compound; space group; case; method; result
CoNiSi₂; Pmm2, No. 25; -; DFT-PBEsol; "N(E) within ~0.2 eV of EF 0.380 states/eV per atom; avg. Fermi velocity vF 3.881 10⁵ m/s; spin polarization near EF -21.55 %; largest local spin magnetic moment μ_spin 0.311 μ_B"
Cl₄K₂Pd; P4/mmm, No. 123; +1.5% biaxial strain in the (001) plane; rev-vdW-DF2; frequency of the lowest Γ-point optical mode (negative values denote imaginary frequencies) 80.81 cm-1